crystal; symmetry; case; functional; mean density of states in a window of roughly ±0.4 eV centred on EF [states/eV per atom]
TiCoSi4; R-3m; Ge substituting for Si (6-fold site), 1 in 16; DFT (LDA); 0.353